Calculated properties

| Compound | Space group | Functional | Remark | Result |
|---|---|---|---|---|
| Y$_{3}$Fe$_{2}$Hg | No. 123 | TASK | not the ground state | theoretical electronic band gap 0.0 eV |
| AgAlTe$_{2}$O$_{8}$ | No. 12 | DFT (PBEsol) | - | lowest zone-center optical phonon frequency (negative if imaginary) 43.01 cm-1 |
| HfTiCN | P-6m2 | DFT (r2SCAN) | - | N(E) within ~0.2 eV of E$_{F}$ 0.303 states/eV per atom |
| TiMoVCrC2 | P4mm | hybrid DFT (HSE06) | - | compression modulus 276 GPa |